compound & system & functional & remark & migration barrier of the Ir self-interstitial (along [-101]) [eV] & migration barrier of the Ir self-interstitial (along [1-21]) [eV] \\
\hline
Ir self-diffusion along the coincidence interface of Ir(111) with Ti-terminated TiN(111) & 16:13 supercell match, relative rotation 13.9°, with the strain (0.8% and 0.8%) applied to TiN & RPBE & the same calculation in r2SCAN missed its lab check; an idealized interface & 2.42 & 2.42 \\